Simulation summary

Co(CH3C(CH2)CH3)Cl adsorbed on Al/Co-terminated CoAl(110) was studied in rev-vdW-DF2, where its d_min(Co–Al), adsorbate Co to surface Al equals 2.28 Å, its shortest Co_ads–Co_surf distance equals 2.53 Å, its d_min(C–Co), adsorbate C to surface Co equals 2.22 Å, its d_min(H–Co), adsorbate H to surface Co equals 1.84 Å, its d_min(Cl–Co), adsorbate Cl to surface Co equals 2.29 Å and its d_max(Co-C) within the adsorbate equals 2.00 Å.